r2SCAN+rVV10 predicts that a (001) TiO<sub>2</sub>/HfO<sub>2</sub> SL (anatase) (alternating 2 and 1 cation layers, stress-free, space group C2/c) (remark: not checked against measurements) has a mean bond length of Ti of 1.953 Å, a shortest bond of Ti of 1.858 Å, an effective coordination number of Ti of 5.8, a largest displacement of Ti from its ideal site of 0.15 Å, a mean bond length of Hf of 2.046 Å and a shortest bond of Hf of 2.010 Å.